First-principles data

compound, system, functional, remark, result
pristine Ru(0001), "reaction [C2H5O]* + Hf(NEtMe)4 → NEtMe* + [C2H5O]Hf(NEtMe)3 (Hf(NEtMe)4 = tetrakis(ethylmethylamido)hafnium) at a full inhibitor layer of ethanol (bound by EtOH → C2H5O* + ½ H2; 5.7 per nm²), less one molecule per cell,, simulation cell cross-section 1.57 nm²", optB88-vdW//r²SCAN+rVV10, not checked against measurements, ΔE_rxn (separated reactants → adsorbed products) -0.57 eV
*MoOF4 → *MoF4 + *O over Mo(110), -, rev-vdW-DF2, this method puts whole depositions too far uphill, reaction energy for separately adsorbed reactants and products -0.93 eV
amorphous SiO2 with 4.1 OH per 100 Å² of surface, "reaction OH* + EtOH → OEt* + H2O (EtOH = ethanol), simulation cell cross-section 1.45 nm²", optB88-vdW//r²SCAN+rVV10, not checked against measurements; one patch of a glass that a learned potential made; the slab has a lower form, "overall reaction energy, separated reactants to separated products -0.21 eV"
the reaction CH3NH* → CH2NH* + H* on Ru/Si-terminated CsCl-type RuSi(110), -, rev-vdW-DF2, not checked against measurements, reaction energy for separately adsorbed reactants and products 0.38 eV